Calculated properties

PBEsol+DMFT gives ZrRuSb [F4̄3m, cubic] a largest lasting moment of a d shell in the paramagnet of 0.134 μB and a largest instantaneous moment of a d shell of 1.454 μB.

HSE06 hybrid DFT predicts that PdHgRh₂O₆ [Cmmm, orthorhombic] has a density of states within about 0.4 eV of the Fermi level of 0.248 states/eV per atom.

HSE06 hybrid DFT gives the (010) surface of Zr₂Ti₃RuN₆ [C2/m, monoclinic] (4.6-Å-thick slab) a density of states within about 0.2 eV of the Fermi level of 0.484 states/eV per atom.

vdW-DF3-opt2 predicts that Al_Ga (site 1 of 2) in AgGa₂Se₄ [I4̄, tetragonal] (sublattice concentration 1/10) has a density of states within about 0.4 eV of the Fermi level of 0.632 states/eV per atom.

r2SCAN meta-GGA gives the (101) surface of Cs2SeF4Cl2 [I4/m] (5.8 Å film) an ionization potential of 6.2 eV.

HSE12s predicts that Cr₄Ru [I4/m, tetragonal] has a density of states within about 0.2 eV of the Fermi level of 0.763 states/eV per atom.

optPBE-vdW predicts that V_O× (3-fold site) in NaBiHf₂O₆ [C2/m, monoclinic] (30-atom cell, chemical potentials of the pure elements) (remark: doubtful: it includes the strain energy of another functional's geometry) has a formation energy of 4.6 eV.

r2SCAN+SOC gives HfTi2Ga2 [P4/mbm] a formation energy of -0.5 eV per atom.

r2SCAN meta-GGA gives the (112̄0) surface of Ru₂Rh₂Co₃ [R3m, rhombohedral] (6.5-Å-thick slab) (remark: doubtful) a surface energy of 2.5 J/m².

DFT (PBEsol) predicts that the (100) surface of NbFeNiGa [I-4m2] (3.8 Å film) has a calculated band gap of 0.0 eV.

PET-MAD-S 1.6 (machine-learned potential) gives Ti₃VAl₂N₂ [P3m1, trigonal] a shear modulus (Hill average) of 115.6 GPa, a Young's modulus (Hill average) of 272.0 GPa, an elastic constant C11 of 263.0 GPa, an elastic constant C12 of 39.16 GPa, an elastic constant C13 of 91.24 GPa and an elastic constant C33 of 307.1 GPa.

PBEsol+DMFT gives CoAg₃C₆N₆ [P3̄1m, trigonal] a largest lasting moment of a d shell in the paramagnet of 0.000 μB and a largest instantaneous moment of a d shell of 1.264 μB.

SevenNet-0 (machine-learned potential) predicts that the (100) surface of HfAgZn [P4/nmm, tetragonal] (7.8-Å-thick slab) has a surface energy of 1.3 J/m².

MS1 gives Zr4RuAlC2 [P-6m2] a calculated band gap of 0.0 eV.

r2SCAN meta-GGA predicts that the (110) surface of antifluorite Li2S [Fm-3m] (16.0 Å film) has an ionization potential of 5.7 eV.

r2SCAN meta-GGA gives MgNi₂Cu₃ [C2/m, monoclinic] a density of states within about 0.4 eV of the Fermi level of 0.600 states/eV per atom.